Q: What does r²SCAN give for FePtNi6 (Cmcm) (biaxially strained by +1.5% in the (010) plane)?
A: The density of states within about 0.4 eV of the Fermi level is 0.883 states/eV per atom, the spin polarisation near the Fermi level is -64.91 % and the largest spin moment on one atom is 3.177 μB.

Q: What does r²SCAN give for TaMnB4 (P63mc) (spin-restricted)?
A: The density of states within about 0.4 eV of the Fermi level is 0.494 states/eV per atom.